First-principles data

According to PW6B95-D3(BJ)//ωB97X-D3(BJ), the gas-phase abstraction Co(EtCp)2 + H → Co(cyclo[C(CH2CH2)CHCHCHCH])(EtCp) + H2 (remark: the same calculation in ωB97M-V missed its lab check on activation energies) has a H(TS) − H(separated reactants) at 298 K on the triplet (S = 1) surface of 31.2 kJ mol⁻¹.
At the rev-vdW-DF2 level, the band of the O-H stretch of OH bonded to two Zr (one mode per cell) at the reacting site after the step O-H* + HfCl4 → O-HfCl3* + HCl on hydroxylated monoclinic ZrO2(001), with 7.5 bridging OH per nm² (1.1 nm² cell) (remark: such values missed their lab check in r2SCAN+rVV10; the product may have lower forms) shows a harmonic frequency of 3686 1/cm.
At the HSE06 level, Al-site Zr adjacent to H at an interstitial site in wurtzite aluminum nitride [#186] (charge -1, spin 1/2, about Cs symmetry, nucleus: N with 3 Al at 1.81 to 1.90 Å and 1 Zr at 2.09 Å, 2.09 Å from the atom with the most spin, mean of 2 alike) shows a ¹⁴N isotropic hyperfine coupling constant of 2.93 MHz, a ¹⁴N dipolar HFCC A_dip (A∥ = A_iso + 2A_dip) of 1.65 MHz, a quadrupolar coupling constant CQ for nitrogen-14 of -0.87 MHz, an EFG asymmetry parameter η of 0.83, a spin density integrated over the atom's Voronoi cell of 0.044 electrons and a s-projected spin magnetization within the atom's PAW sphere of 0.001 electrons.
At the HSE06 on r²SCAN geometries level, a Ga atom (bonded to 5 O; 3.05 Å from the defect) at two interstitial H from a split H2 (charge 0; as one H on metal and a hydroxyl; the metals nearest to either H are In at 1.7 Å, Zn at 2.5 Å, Ga at 2.6 Å, In at 2.6 Å and Ga at 3.0 Å) in a-InGaZnO (In:Ga:Zn = 2:1:1) (remark: such values missed their lab check; a learned potential made the glass; the structure isn't a minimum in HSE06) shows a ⁷¹Ga quadrupole coupling constant (C_Q) of -17.0 MHz.
At the GGA-PBEsol level, the band of the O-H stretch of hydrogen-bonded OH bonded to two Hf (the 2nd highest in wavenumber of 3 such; one mode per cell) at the reacting site after the step O-H* + TiCl4 → O-TiCl3* + HCl on hydroxylated (-111) face of monoclinic-phase HfO2 with singly coordinated OH at 2.3 nm⁻² and bridging OH at 2.3 nm⁻² (1.3 nm² supercell) (remark: not checked against measurements; the product may have lower forms) shows an IR band intensity per simulation cell (electric field along the surface normal) of 20 km/mol.
According to CCSD(T)//ωB97X-D3(BJ), the protolytic elimination of HF from Ti(OH)3F + H2O to form Ti(OH)4 in the gas phase (remark: the same calculation in ωB97M-V missed its lab check on transition metals' reaction enthalpies) has an enthalpy of reaction at 298 K of 46.8 kJ mol⁻¹.
According to harmonic transition-state theory on optB88-vdW//rev-vdW-DF2, the reaction Ru(cymene)(chd)* → Ru(cymene)* + chd* on Ru(10-15) (chd: 1,3-cyclohexadiene, cymene: p-cymene) (remark: the same calculation in rev-vdW-DF2 missed its lab check on barriers; an adsorbate's ring lies on the surface, and has nearly left its metal) has a log10 kf(200 °C) in s⁻¹ of 9.1, a log10 kf(300 °C) in s⁻¹ of 9.9, a log10 kf(400 °C) in s⁻¹ of 10.5 and a log10 of the reverse rate coefficient in s⁻¹ per surface site at 300 °C, for unit coverages of the reacting species of 3.0.
At the r²SCAN level, one impact of a neutral 25 eV Ar atom on bare amorphous Al2O3 (incident along the normal, aimed at a point 0.1 Å from the highest Al atom, on a line that passes 0.10 Å from Al 0.5 Å below the top and 1.69 Å from O at the top, slab at 0 K) (remark: not checked against measurements; one trajectory, not a mean; a learned potential made the glass) shows a lasting change in total energy on going from the undisturbed target and free incident particle to the relaxed target plus any departed particles at rest of 0.46 eV.
At the RPBE ΔSCF on r²SCAN+rVV10 geometries level, a Br atom (bonded to Ti, and to Ir of the surface; one of 3 alike) of intact adsorbed TiBr4 on clean Ir(111) surface (surface concentration Γ = 0.98 nm⁻²) (remark: its lab check passed, but had no case like this) shows a Br 3d5/2 BE (vs. EF, one-point calibration to experiment) of 68.68 eV.
At the rev-vdW-DF2 level, Rh(100) with adsorbed SiCl2 (remark: some starts fell apart, so it may be short-lived) shows a shortest Cl–Rh bond length between adsorbate and surface of 2.53 Å, a shortest Si–Rh bond length between adsorbate and surface of 2.28 Å and a longest Cl–Si bond in the adsorbed species of 2.28 Å.
According to GGA-PBEsol, the band of the Si-C stretch of CH3 bonded to Si (one mode per cell) at the reacting site after the step SiH3CH3(g) → SiH3* + CH3* (at two bonded surface atoms (bare Si and bare Si)) on otherwise H-covered Si(110) (1.3 nm² cell) (remark: the product may have lower forms) has a harmonic frequency of 676 1/cm.
At the r²SCAN level, an In atom (bonded to 6 O; to 5 O without the defect; 3.59 Å from the defect) at an O vacancy holding one H (charge +1; as H on metal; the missing O was bonded to 4 In; nearest metals In at 1.9 Å, In at 2.3 Å, In at 2.6 Å, In at 2.8 Å and In at 3.3 Å) in amorphous In-Ga oxide (In:Ga = 3:1) (remark: such values missed their lab check, which had only other elements; a learned potential made the glass) shows a quadrupole coupling constant C_Q of ¹¹⁵In of 237 MHz and an EFG asymmetry parameter η of 0.36.
According to scalar-relativistic r²SCAN, the Os–Tl pair (neutral atoms, isolated) (for the lowest state found, signed by the polarity of the thallium end) has a dipole moment at R = 1.6 Å of 0.28 D, a dipole moment at R = 1.8 Å of 1.10 D, a dipole moment at R = 2 Å of 0.17 D, a dipole moment at R = 2.2 Å of 0.62 D and a dipole moment at R = 2.4 Å of 0.55 D.
At the HSE06 level, Hf-site Al in ordered Hf0.5Zr0.5O2 [#7] (μ_tot(q = +1) = 2 μB, μ_tot(q = 0) = 1 μB) (remark: the same atoms are lower as another defect; the host itself traps this carrier about as well) shows a charge-state transition level (0/+) referenced to the VBM of 0.52 eV and a charge-state transition level (0/+) under the CBM of 5.10 eV.
According to r²SCAN ΔSCF, O-site C adjacent to Ga-site Sn in monoclinic gallium(III) oxide (charge -1, on the O site with 4 Ga at 1.87 to 2.07 Å and the Ga site with 6 O at 1.94 to 2.07 Å, atom: C with 3 Ga at 1.88 to 1.97 Å and 1 Sn at 2.06 Å, part of the defect) (remark: such values missed their lab check) has a C 1s BE shift due to initial-state effects, relative to the C_i defect at q = +4 of -9.97 eV.
At the HSE06 on r²SCAN geometries level, an O atom (bonded to 4 Zn at 1.91 to 2.08 Å) in amorphous Ga-Zn oxide (Ga:Zn = 1:5) (defect-free, quenched sample 5) (remark: such values missed their lab check; a learned potential made the glass) shows a ¹⁷O quadrupolar coupling constant C_Q of -2.31 MHz.
According to HSE06-D3(BJ) on r²SCAN+rVV10 geometries, one H atom on free-standing monolayer 1H-WS2 with two S vacancies, one in each face and as close as they can be (remark: r2SCAN+rVV10 missed the one such barrier measured; partly strain, at r2SCAN+rVV10's lattice constant) has a saddle-point energy for passage through the sheet relative to the isolated atom of -2.02 eV, a transition-state energy for passing through the sheet, relative to ½ H2 of 0.24 eV and a saddle-point energy for passage through the sheet, relative to the pristine-sheet adatom of -1.62 eV.
At the RPBE on r²SCAN geometries level, vacancy-mediated migration of Ir in rhodium aluminide [#221] (starting from Ir_Al + V_Al, lowest-energy pair with Ir moved to the Rh site) (remark: not checked against measurements; an upper bound; activation energies built on it missed their lab check) shows an activation energy for migration in three dimensions of 2.10 eV and an energy of the highest solute–vacancy exchange transition state above the lowest-energy solute–vacancy pair of 1.78 eV.
According to RPBE, interstitial C next to a vacancy of Al in Al3Lu [Pm-3m] (remark: not checked against measurements) has a relative formation energy of C (most stable site = 0) under extreme Al-rich conditions, at which a native defect forms at no energy cost of 1.36 eV, a relative formation energy of C (most stable site = 0) under extreme Lu-rich conditions, at which a native defect forms at no energy cost of 0.53 eV and a relative formation energy of C (most stable site = 0) at chemical potentials midway between the two limits of 0.94 eV.
At the LAK on r²SCAN geometries level, an O atom (neighbours Zn at 1.91 Å (which has 4 O), Zn at 1.96 Å (4 O), In at 2.07 Å (4 O); 4.51 Å from the defect) at an O vacancy holding one H (charge 0; as H on metal; the missing O was bonded to 2 In and 2 Zn; nearest metals In at 2.0 Å, Zn at 2.1 Å, Zn at 2.3 Å, In at 2.6 Å and Zn at 2.7 Å) in amorphous In-Zn mixed oxide with a molar In-to-Zn ratio of 1:3 (remark: not checked against measurements; a learned potential made the glass; it may ionize in a larger cell; this form is never the stable one in HSE06) shows a ¹⁷O isotropic hfcc of -53.6 MHz, a ¹⁷O hyperfine principal value (smallest in magnitude) of -42.1 MHz, a ¹⁷O hyperfine coupling Ayy (intermediate-magnitude principal value) of -42.7 MHz and a ¹⁷O hyperfine principal value (largest in magnitude) of -76.0 MHz.
At the DD-PBE0 + transition-state theory with r²SCAN prefactors level, interstitial hydrogen in low-density amorphous InGaZnO4 (4.75 g/cm³) (mean over samples) (remark: a learned potential made the glass; the activation energy is too high, to judge by measurements) shows a common logarithm of the defect's diffusion coefficient in cm² s⁻¹, charge state +1, 100 °C of -21.1, a common logarithm of the defect's diffusion coefficient in cm² s⁻¹, charge state +1, 200 °C of -17.0, a common logarithm of the defect's diffusion coefficient in cm² s⁻¹, charge state +1, 300 °C of -14.3 and a common logarithm of the defect's diffusion coefficient in cm² s⁻¹, charge state +1, 400 °C of -12.4.
At the HSE06 level, Ga-site Mg adjacent to N-site S in wurtzite gallium(III) nitride (minimum-energy configuration at every charge state) (remark: not checked against measurements) shows a lowest principal value of the force dipole tensor at defect charge q = 0 (positive when it dilates the crystal) of 15.0 eV, a second-largest principal component of the elastic dipole tensor for charge state 0 (positive if the defect expands the lattice) of 19.1 eV and an elastic dipole tensor, max. principal value (q = 0, > 0 for expansion) of 19.1 eV.
According to r²SCAN, an O atom (bonded to 1 In and 2 Ga; 2.61 Å from the defect) at interstitial H (charge -1; as a hydroxyl; nearest metals Ga at 2.4 Å, In at 2.6 Å, Ga at 2.6 Å, Ga at 2.9 Å and In at 3.2 Å) in amorphous In-Ga mixed oxide with a molar In-to-Ga ratio of 1:5 (remark: not checked against measurements; a learned potential made the glass; metals trap two of the electrons, and in HSE06 such forms are almost never as stable as charge +1; includes a lasting rearrangement of the glass; without the cell's charged background, about 0.2 eV higher per unit of positive charge; with the core hole its sign may differ) has an initial-state O 1s core-level shift (CLS) from the mean O binding energy in the defect-free film of 0.09 eV and an O 1s binding energy shift in the initial-state approximation, relative to the same atom without the defect of 0.05 eV.
According to r²SCAN with a full core hole, an O atom (neighbours Zn at 2.04 Å (which has 5 O), Zn at 2.04 Å (5 O), In at 2.11 Å (5 O), In at 2.13 Å (6 O)) in a-InGaZnO (In:Ga:Zn = 2:1:2) (non-defective cell, melt-quench realization 5, spectrum broadened by 1 eV, photon energies calibrated using the experimental ZnO peak) (remark: not checked against measurements; a learned potential made the glass) has an oxygen K-edge photoabsorption cross section at peak 1 of 4 of 0.87 Mb, a X-ray absorption cross-section σ at the 2nd of 4 O K-edge peaks of 1.14 Mb, a peak absorption cross section σ_peak at the oxygen K edge (3rd peak out of 4) of 0.63 Mb and an oxygen K-edge X-ray absorption cross section at peak 4 of 4 of 0.43 Mb.
According to LC-ωPBE-D3(BJ)/SMD//B3LYP-D4, Hf–O bond cleavage by HCl in the hafnium silicate cluster model Hf(OSiH3)2(OH)-OSiH3 in aqueous solution (pathway with the new ligand coordinating to the metal first, 3 additional explicit waters, preformed etchant complex at 1 mol/L) (remark: this method missed its lab check; includes the metal's uptake of water; the metal may hold too few waters; forms with a further bridge, which can be much lower, were left out) has a ΔG(separated reactants → product complex) at 25 °C of -54.3 kJ mol⁻¹.
At the RPBE//r²SCAN+rVV10 level, the ligand transfer F* + AlCl(CH3)2 → Cl* + AlF(CH3)2, which hands Cl to a top La atom (originally bonded to 9 F; already with 2 Cl in place of as many F) on LaF3(0001) (surface unit cell of 1.33 nm²) (remark: not checked against measurements) shows an energy of the most strongly bound state found relative to the separated reactants of -1.01 eV and a ΔEr from the lowest-energy bound state found to the separated products of 0.91 eV.
According to HSE06 ΔSCF on r²SCAN+rVV10 geometries, a surface N atom (bonded to H and 2 Si; donating an H bond to N; level with the adsorbate-free surface's top heavy atom) beside reacted acetylacetone (enol) (split into C5H7O2 (on Si) and H (on N)) on pristine β-Si3N4(10-10) (surface concentration Γ = 0.76 nm⁻²) (remark: its lab check passed, but had no case like this; other products may be lower) has a N 1s binding energy (referenced to the vacuum level of the adsorbate-free surface, calibrated to one measured line) of 403.22 eV and a N 1s binding energy shift relative to the substrate peak of -0.36 eV.
At the r²SCAN on r²SCAN+rVV10 geometries level, a Zr atom (in C13H17O4Zr; bonded to O and 6 C, and to O of the surface) of the adsorbed product of the step O-Zr(MeCp)2(OMe)* + O3 → O-Zr(MeCp)(OMe)(MeCpO3)* (earlier: Zr(MeCp)2Me(OMe) binds at O-H and loses Me as CH4) on SiO2(101) (α-cristobalite, single SiOH: 4.9 nm⁻²) (surface concentration Γ = 0.61 nm⁻²) (remark: the product may have lower forms) shows a Bader charge on Zr in the ground state of 2.33 e, a Bader charge on Zr in the core-hole state, including the charge of the hole of 2.21 e and an increase in the adsorbate's Bader electron population with the core hole (an overestimate of the charge transfer) of 0.21.
According to r²SCAN+rVV10, the removal of one surface atom as PdO(g) on Pd(111) + 7.6 O/nm² (adsorbed on the bare surface) (surface unit cell of 0.79 nm²) (remark: not checked against measurements; a rebuilt layer, which a real surface needn't reach; an upper bound; its electronic state is in doubt; r2SCAN+rVV10's magnetism here may be an artefact) has an E_removal (easiest site found, any ligands from the surface) of 5.34 eV.
According to r²SCAN-D4/SMD//B3LYP-D4, the wet-etch step cleaving the Ge-H bond of GeH2(SiH3)-H (SiGe cluster model) with F⁻ and NH4⁺ in water (microsolvated by 3 additional H2O, c(preassociated etchant) = 1 mol/L, direct path without an adduct) (remark: this method missed its lab check; ωB97M-V's barriers for Ge and SiGe are far above those from measured etch rates) has a free energy of activation ΔG_act (25 °C, max. rise from reactants or any prior minimum) of 129.6 kJ mol⁻¹ and a log10(k_Eyring/s⁻¹) per bond at 25 °C with 1 mol/L pre-associated etchant of -9.9.
According to r²SCAN+rVV10, the reaction Ge-Ge + H2O → Ge-OH + H-Ge of one molecule with one Ge-Ge bond in GeSe (amorphous) (at a 2.5 Å bond chosen as representative, where the Ge under attack is bound to 2 Se and 2 Ge and the departing Ge to 2 Se and 2 Ge, the latter's back bonds at 92°, 99° and 144° to the bond) (remark: a learned potential made the glass) has a change in zero-point energy on forming the prereaction complex from the gas-phase molecule and the empty glass of 0.07 eV, a ZPE(TS) − ZPE(free gas) − ZPE(empty glass) of -0.07 eV and a zero-point energy correction to the reaction energy (relative to the free gas and the empty glass) of 0.00 eV.
At the optB88-vdW//rev-vdW-DF2 level, the reaction CH2C(C)O* → CHC(C)O* + H* on Al/Ru-terminated RuAl(110) (remark: not checked against measurements) shows a ΔE of reaction with adsorbates at infinite separation of 0.51 eV.